Simulation summary

We ran N12-SX on the orthorhombic Rb2TeSe2 (110) surface (Cmc2_1) (6.3 Å thick film) and found that its calculated bandgap is 2.4 eV.